When Ag1 Al1 Li2 in F-43m is calculated with DFT (r2SCAN), the transition temperature Tc calculated with μ* set to 0.10 is 0.48 K and the transition temperature Tc calculated with μ* set to 0.16 is 0.00 K.